| Compound | Case | Theory | Remark | Result |
|---|---|---|---|---|
| Si | Sn substitutional next to an In substitutional, charge 0, spin 1/2, about C3v symmetry, nucleus: Si with 3 Si at 2.34 to 2.35 Å and 1 Sn at 2.52 Å, 2.52 Å from the atom with the most spin, mean of 3 alike | HSE06 | - | spin density integrated over the atom's Voronoi cell 0.028 electrons; p-orbital spin population in the atom's PAW sphere 0.009 electrons; d-orbital spin population in the atom's PAW sphere 0.003 electrons |
| gaseous InHF2 | name: difluorohydridoindium | ωB97M-V//ωB97X-D3(BJ) | - | F 2p contribution to the orbital from which the electron is removed in vertical ionisation 57 %; H 1s contribution to the orbital from which the electron is removed in vertical ionisation 30 %; In 5s contribution to the orbital from which the electron is removed in vertical ionisation 5 %; r$_{rms}$ (ionized orbital, vertical ionization) 1.9 Å |
| oxygen interstitial in an amorphous ZrO$_2$ capacitor stack with TiN(001) electrodes and 5.2 additional O atoms per nm² | interface #2, 1.7 Å from the electrode's outermost atomic layer, 8.6×10¹³/cm² | r²SCAN | one site in one model; includes a wider rearrangement of the stack; only its sign was checked against measurements | shift in electron barrier height (positive if the EWF increases) 0.19 eV |
| polar orthorhombic (Pca21) ZrO2 with Mg on 3.12% of the cation sites and compensating vacancies on 1.56% of the O sites | (001) film at 0% biaxial strain, one quasi-random Zr31MgO63 cell, single domain, axis 1 the long one and 3 along the polarization as counted from fluorite | r²SCAN | not checked against measurements | clamped-film piezoelectric coefficient d$_{33}$,f along the film normal -3.50 pm/V |
| monoclinic HfO$_2$ | H at an interstitial site next to a vacancy on the O sublattice, charge -2, spin 1/2, on the O site with 4 Hf at a mean 2.20 Å, about C1 symmetry, nucleus: Hf with 7 O at 2.05 to 2.33 Å and 1 H at 2.49 Å, 5.67 Å from the atom with the most spin | PBEsol on HSE06 geometries | - | spin density integrated over the atom's Voronoi cell 0.003 electrons |
| [Fe(CN)$_3$(H$_2$O)$_3$]⁻ anion in water | octahedral, quintet, ligand bound by 3 C; ligand, in any protonation state: cyanide | ωB97M-V/SMD//B3LYP-D4 with no outer waters | a species may have a lower form | Fe–C(ligand) Wiberg bond index 0.30; lowest Fe–H2O bond order (Wiberg) 0.10; WBI_max(Fe–OH₂) 0.11 |
| the reaction CCH2OH* + O* → CCHOH* + OH* on Ru(0001) | - | optB88-vdW//rev-vdW-DF2 | not checked against measurements | Δ$_r$E for separately adsorbed species 0.33 eV |
| reaction SiBrCl* → SiBr* + Cl* on C49-TiSi2(021) | - | non-spin-polarized r2SCAN+rVV10//rev-vdW-DF2 in VASP | the same calculation in rev-vdW-DF2 missed its lab check; these minima needn't be the lowest | forward activation energy from the local minimum immediately preceding the transition state 0.029 eV; intrinsic reverse barrier from the local minimum adjoining the transition state on the product side 1.289 eV |
| a-InGaZnO$_4$ (cooling rate 3 K/ps) | O atom (bonded to 1 In, 2 Ga and 1 Zn; to 2 Ga and 1 Zn without the defect; 3.97 Å from the defect) at interstitial H (charge -1; as a hydroxyl; nearest metals Ga at 2.3 Å, Zn at 2.5 Å, Zn at 2.6 Å, In at 3.0 Å and Zn at 3.1 Å) | HSE06 on r2SCAN geometries | such values missed their lab check; a learned potential made the glass; it may ionize in a larger cell; metals trap two of the electrons, and in HSE06 such forms are almost never as stable as charge +1 | C_Q(¹⁷O) -3.02 MHz |
| H$_2$SO$_4$-promoted Si–O hydrolysis in water of Si(OSiH$_3$)$_2$(CH$_3$)-OSiH$_3$ (a cluster model of low-k organosilicate glass) | associative route in 1 M pre-associated etchant with 3 extra explicit solvent waters | ωB97M-V/SMD//B3LYP-D4 | this method missed its lab check | ΔG‡ at 25 °C (maximum rise in G from the reactants or any prior minimum) 83.4 kJ mol⁻¹; log10(k$_{Eyring}$/s⁻¹) per bond at 25 °C with 1 mol/L pre-associated etchant -1.8 |
| H-covered 4H-SiC(11-20) | neutral Sn atom on Si's site, 1.07 nm² cell | r2SCAN+rVV10 | - | change in the cell's outward dipole (with Sn in the top atomic layer, from the slab with Sn in the fifth atomic layer) 0.05 e Å; change in the cell's outward dipole (with Sn in the second atomic layer, from the slab with Sn in the fifth atomic layer) 0.03 e Å; change in the cell's outward dipole (with Sn in the third atomic layer, from the slab with Sn in the fifth atomic layer) 0.00 e Å; change in the cell's outward dipole (with Sn in the fourth atomic layer, from the slab with Sn in the fifth atomic layer) 0.01 e Å |
| O diffusion along the coincidence interface of Cu(111) with bcc Ta(110) | domain matching at 14:10 surface unit cells, 10.2° twist, Ta carrying strains of 3.1% and -2.7% | RPBE | the same calculation in r2SCAN missed its lab check; an idealized interface | activation energy for diffusion along [-101] (including any defect formation energy) 1.53 eV; activation energy for diffusion along [1-21] (including any defect formation energy) 1.53 eV; activation energy in the easiest direction minus the bulk value 1.06 eV; activation energy in the easiest direction minus the bulk value, plus the segregation energy -2.94 eV |
| single iridium adatom on iridium (111) with gold on a quarter of the top-layer lattice sites | - | RPBE | not checked against measurements; the added element's arrangement is assumed | lowest-barrier direction's hop activation energy 1.363 eV; barrier for replacement of a surface-layer atom by the adatom (exchange process) 1.171 eV |
| Si-O bond breaking (Ga silicate cluster: Si(OH)$_3$-OGa(OH)$_2$(H$_2$O), etchant: HF + H$_3$O⁺, solvent: water) | associative route in 1 M pre-associated etchant with 3 extra explicit solvent waters | LC-ωPBE-D3(BJ)/SMD//B3LYP-D4 | this method missed its lab check; the metal has fewer neighbors than in many solids, so may react far more easily than its film; the metal may hold too few waters; forms with a further bridge, which can be much lower, were left out | ΔG‡ at 25 °C (maximum rise in G from the reactants or any prior minimum) 55.5 kJ mol⁻¹; log10(k$_{Eyring}$/s⁻¹) per bond at 25 °C with 1 mol/L pre-associated etchant 3.1 |
| one hydrogen atom introduced into the amorphous WN structure | mean across supercells | r2SCAN on a learned potential's geometries | a learned potential made the glass; too high, as those sites weren't relaxed in DFT | median energy of its other sites above the most stable 1.39 eV |
| 180° domain wall of (010) orientation in ZrO$_2$ in its polar orthorhombic Pca2_1 structure | with the tetragonal pattern reversed and the polar layers in register, which is locally Pbca, strained across the polar axis by 0% along a and +1.5% along b | LDA on r2SCAN+rVV10 geometries | not checked against measurements | domain-wall energy -13.5 mJ/m²; barrier for the whole wall to move one step with oxygen crossing the cation plane 211.7 mJ/m² |